Simulation summary

Cl-substituted bixbyite In2O3(111) (initially bare, 3.4 O nm⁻² replaced, 2 Cl for each), reaction O(surface) + Cl2(g) → 2 Cl(surface) + 1/2 O2(g), lateral cell area of 1.78 nm² by r2SCAN+rVV10 (remark: not checked against measurements; a rebuilt layer, which a real surface needn't reach) -> cumulative average reaction energy up to this coverage, starting from zero -1.83 eV
amorphous Si3N4 with surface densities of 4.3 NH2 and 4.3 NH per nm², reaction Ru(tmm)(CO)3 → Ru(tmm)(CO)2* + CO (Ru(tmm)(CO)3 = tricarbonyl(trimethylenemethane)ruthenium) at a full inhibitor layer of pivalic acid (bound by tBuCOOH + NH2* → C5H9O2* + NH3; 3.4 per nm²), less one molecule per cell,, lateral cell area: 1.16 nm² by r2SCAN+rVV10 (remark: an unconfirmed saddle; one patch of a glass that a learned potential made; the slab has a lower form) -> Bader partial charge on the reacting N atom in the transition-state structure -1.56 e, Bader partial charge on the reacting Ru atom in the transition-state structure 0.86 e, Bader partial charge on the reacting C atom in the transition-state structure 1.12 e
gaseous Ru(Me-amd)(CO)2, name: dicarbonyl(N,N'-dimethylacetamidinato)ruthenium by r2SCAN-D4//ωB97X-D3(BJ) (remark: not checked against measurements; a ground state's spin is unsure) -> adiabatic IP 7.06 eV
ethylenediamine-promoted aqueous Si-Si hydrolysis in Si(SiH3)(OH)2-SiH3 (Si cluster model), 1 M etchant, 3 more waters treated explicitly, associative channel by ωB97M-V/C-PCM//B3LYP-D4 (remark: this method missed its lab check) -> ΔG‡ at 25 °C (maximum rise in G from the reactants or any prior minimum) 52.7 kJ/mol, log10 k (Eyring, per bond, k in s⁻¹, 25 °C, 1 M etchant) 3.6